Calculated properties

Compound; Case; Functional; Remark; Result
Sb2Te3; primary knock-on antimony atom, tetradymite structure, bonded to 6 Te, 140-atom cell at 0 K, at r2SCAN+rVV10's lattice, kicked along [-0.84 1 -0.16 -0.28], 14° from pointing at a bonded neighbour, on a line that passes 0.8 Å from the Te atom 3.1 Å ahead, one trajectory after a recoil of 10.9 eV; r²SCAN molecular dynamics; -; "PKA displacement magnitude Δr(t = 80.01 fs) 1.57 Å; PKA displacement magnitude Δr(t = 119.51 fs) 1.60 Å; PKA displacement magnitude Δr(t = 174.31 fs) 1.44 Å; PKA displacement magnitude Δr(t = 255.75 fs) 0.82 Å; PKA displacement magnitude Δr(t = 383.25 fs) 0.20 Å; PKA displacement magnitude Δr(t = 578.25 fs) 0.69 Å"
V_O–2H complex near the Al2O3/Ga-terminated GaAs(001) interface; 0.1 Å into the amorphous Al2O3 from interface 1, the upper cation-terminated (001) face of GaAs against Al2O3; HSE06; "one site in one model; the passivant doesn't stay bonded at the defect; this method missed its lab check"; isotropic Ga-69 hyperfine coupling constant of the atom with the largest spin density, charge state +3 2938.5 MHz